Computed values

crystal, space group, case, functional, remark, result
K₂CaC₂O₆, No. 166, "point defect Al_{C}, with 25% aluminum", r²SCAN, -, unit cell dimension a 5.538 Å; unit-cell edge length c 18.09 Å; average distance from the dopant site to its 3 nearest neighbors 1.670 Å; volume change per atom 6.101 %
Ru₂Al₃, No. 139, "(0 0 1)-oriented surface, thickness t = 21.4 Å", GGA-PBE, doubtful, DOS within ~0.2 eV of E_F 0.227 states/eV per atom
platinum(IV) selenide (PtSe₂), -, 2D sheet, GFN1-xTB (tight binding), -, calculated widest band gap in the vicinity of the Fermi level 1.007 eV; calculated gap between the highest occupied and lowest unoccupied levels 1.007 eV
MoAlB MAB phase, -, "(0 0 1)-oriented surface, thickness t = 6.2 Å", GGA-PBEsol, -, WF 4.49 eV
Sr5Ca3, I4/mmm, "La substituting for Ca (next to 2 Ca and 10 Sr), 1 in 12", GGA-PBE, -, DOS within ~0.4 eV of E_F 1.341 states/eV per atom
aluminium (Al), -, "(0 0 1)-oriented surface, thickness t = 8.0 Å", WC, doubtful, DOS within ~0.2 eV of E_F 0.476 states/eV per atom
CaMg₂Bi₂, No. 164, "point defect In_{Mg}, 1 of 12 replaced", r²SCAN, -, substitutional energy 1.42 eV
antimony tritelluride (Sb₂Te₃), No. 71, "(0 1 0)-oriented surface, thickness t = 6.3 Å", PBE+D3(BJ), doubtful: it includes the strain energy of another functional's geometry, surface energy σ 0.49 J/m2